First-principles data

[LDA] Pt4HfSe9Te [P3m1, trigonal], neutral vacancy on the platinum sublattice (site 4 of 4), 45-site supercell: density of electronic states g(E) within roughly 0.4 eV on either side of the Fermi level = 0.346 states/eV per atom
[r2SCAN] Ba5Al6 [P-6m2], Sr substituting for Ba (16-fold site), 1 in 15: density of electronic states g(E) within roughly 0.4 eV on either side of the Fermi level = 0.635 states/eV per atom
[PBEsol] CuBSe2 [C2/m, monoclinic]: density of electronic states g(E) within roughly 0.4 eV on either side of the Fermi level = 0.220 states/eV per atom
[TM] WTiSi [Pnma, orthorhombic]: density of electronic states g(E) within roughly 0.4 eV on either side of the Fermi level = 0.461 states/eV per atom